DFT results

1. Me2S adsorbed on bare Cu(111), coverage 1.14 per nm², intact: rev-vdW-DF2 shortest bond from adsorbate S to surface Cu 2.34 Å